Calculated properties

With r²SCAN+rVV10 with PBEsol's Born charges and ε∞, we obtain for perovskite SrTiO3 with 1 La for Sr and 1 Al for Ti in 4 formula units (lowest arrangement found, (111) film at 0% biaxial strain, space group P1, pseudocubic axes a ≤ b ≤ c, single domain at 0 K and fixed strain) (remark: this method missed its lab check; a very soft mode makes the permittivity uncertain normal to the film; functionals disagree on how polar it is; for one orientation of the dopants; omits the quantum motion that keeps real SrTiO3 non-polar) a static relative permittivity ε_r (lowest principal value) of 59.5, a median eigenvalue of the static permittivity tensor ε_s of 94.7 and a largest principal component of the total (electronic + ionic) static dielectric tensor of 239.

Calculations on gaseous AlMe(NH3) (name: ammine(methyl)aluminium) with binary-encounter-Bethe (BEB) theory on Hartree-Fock orbitals with an ωB97M-V threshold (remark: not checked against measurements) yield a total electron-impact ionization cross section at 8 eV of 0.905 Å², a total electron-impact ionization cross section at 10 eV of 2.04 Å², a total electron-impact ionization cross section at 12 eV of 2.99 Å², a total electron-impact ionization cross section at 15 eV of 4.35 Å², a total electron-impact ionization cross section at 20 eV of 6.48 Å² and a total electron-impact ionization cross section at 30 eV of 9.11 Å².

Calculations on an isolated neutral Li–Au atom pair (most stable electronic state found) with scalar-relativistic r²SCAN yield a highest occupied molecular orbital energy at a separation of 0.125 Å of -3.97 eV, a highest occupied molecular orbital energy at a separation of 0.15 Å of -3.92 eV, a highest occupied molecular orbital energy at a separation of 0.2 Å of -3.87 eV, a highest occupied molecular orbital energy at a separation of 0.25 Å of -3.83 eV, a highest occupied molecular orbital energy at a separation of 0.3 Å of -3.74 eV and a highest occupied molecular orbital energy at a separation of 0.35 Å of -3.71 eV.

Calculations on a Fe_Si center in sinoite (Si2ON2) with DD-RSH-CAM (remark: less sure for a partly filled d or f shell; a charge may not be stable; the carriers may be the host's own; the host's gap may be too wide; this method missed its lab check) yield a transition level ε(-2/-4) measured from the VBM of 8.04 eV and a transition level ε(-2/-4) measured down from the CBM of 0.07 eV.

Calculations on single calcium adatom on suspended monolayer HfS2 (1T polytype) without defects with RPBE on r²SCAN+rVV10 geometries (remark: not checked against measurements; may not be converged; assumes that the spin changes freely) yield a through-sheet diffusion barrier from where the atom lands of 4.88 eV.

With a collision-limit estimate on CCSD(T)//PBE0-D3(BJ), we obtain for the gas-phase reaction MoCl5(OEt) → MoCl5 + OEt (remark: not checked against measurements) an upper limit of log10 k∞ (k∞ in s⁻¹) at 200 °C of -2.2, an upper limit of log10 k∞ (k∞ in s⁻¹) at 300 °C of 1.7 and an upper limit of log10 k∞ (k∞ in s⁻¹) at 400 °C of 4.4.

With PBEsol ΔSCF on r²SCAN geometries, we obtain for an O_i center in 4H-SiC (space group No. 186) (4H polytype, charge -2, atom: O with 4 Si at 1.77 to 1.79 Å and 2 C at 2.31 Å, part of the defect) (remark: such values missed their lab check) an O 1s core-level shift with respect to O_C in the +2 charge state of -4.28 eV.

Calculations on gaseous SnMe3(SiCl3) (name: trimethyl(trichlorosilyl)tin) with ωB97M-V//ωB97X-D3(BJ) (remark: not checked against measurements) yield a VIE of 9.41 eV, an adiabatic IP of 8.62 eV, an AEA of 0.53 eV and a vertical detachment energy of the anion of 1.91 eV.

With harmonic transition-state theory on optB88-vdW//rev-vdW-DF2, we obtain for CH3CCH* → CH3CC* + H* on Al/Sc-terminated Al3Sc(111) (remark: the same calculation in rev-vdW-DF2 missed its lab check on barriers) a 200 °C forward rate constant, log10(k/s⁻¹) of -0.3, a 300 °C forward rate constant, log10(k/s⁻¹) of 2.1, a 400 °C forward rate constant, log10(k/s⁻¹) of 3.8, a log10 of the reverse reaction rate per site in s⁻¹ at unit coverages and 300 °C of 3.9 and a reactive sticking coefficient at 300 °C (log10) of 0.0.

With ωB97X-D3(BJ), we obtain for the encounter complex for gas-phase conversion of CuCl and SiH2Cl2 into CuH and SiHCl3 by ligand exchange (total electron spin 0) a Si–Cl separation for the bond created by the reaction of 4.31 Å and a Mayer bond order (MBO) of the Si–Cl bond created during the reaction of 0.03.

With r²SCAN+rVV10 with HSE06 band edges, we obtain for an Al_W center in 2H-WSe2 (atoms exchanged with reservoirs of the pure elements) (remark: not checked against measurements) a ΔH_f (E_F = E_VBM + E_g/2) of 2.20 eV and a favored charge state for the Fermi level at the gap center of -1 e.

Calculations on an O atom (neighbours Zn at 2.08 Å (which has 4 O), Ga at 2.13 Å (4 O), In at 2.16 Å (6 O), In at 2.17 Å (5 O); 2.52 Å from the defect) at interstitial H (charge -1; as H on metal; nearest metals Ga at 1.6 Å, Zn at 1.8 Å, Zn at 2.5 Å, Ga at 2.6 Å and Zn at 2.7 Å) in InGaZnO4 (amorphous, quench rate = 3 K/ps) with r²SCAN (remark: such values missed their lab check; a learned potential made the glass; usually not the lowest form at this charge) yield a C_Q(¹⁷O) of 4.09 MHz and an electric-field-gradient (EFG) asymmetry η of 0.82.

With r²SCAN, we obtain for Hf0.5Zr0.5O2 in the monoclinic P21/c phase, Nb substituting on 12.5% of cation sites and N on 6.25% of anion sites (cell and ions relaxed to zero stress, single Hf14Zr14Nb4O60N4 SQS cell) (remark: not checked against measurements) an energy referenced to the polar Pca21 structure of -66.4 meV per formula unit.

Calculations on Ta-for-Ru substitution in amorphous Ru37Ta37N26 (average over sites) with r²SCAN (remark: a learned potential made the glass) yield a Bader charge of Ta of 1.10 e, a Ta Bader volume of 14.1 Å³, a Ta magnetic moment of 0.0 μB and a shortest interatomic distance from Ta of 2.29 Å.

With DD-PBE0, we obtain for interstitial O in amorphous In-Ga-Zn oxide (In:Ga:Zn = 4:2:3) (at a site where it rests at charge 0 as a peroxide ion, with O bonded to In at 2.12 Å, In at 2.20 Å, In at 2.55 Å, and O bonded to Zn at 1.94 Å, In at 2.18 Å, Ga at 2.23 Å, Fermi level at the conduction band minimum, against ½O2) (remark: a learned potential made the glass; not checked against measurements, and a related check on crystals missed; one site in one model; includes a lasting rearrangement of the glass) a ΔE_f (charge -2) of -1.53 eV.

Calculations on the coincidence interface of NiAl(110) with two sheets of graphene (9:20 coincidence cell, 30° rotation, graphene strained 0.8% and -1.2%) with r²SCAN+rVV10 (remark: an idealized interface) yield a minimum Al-C separation across the interface of 3.58 Å and a minimum Ni-C separation across the interface of 3.73 Å.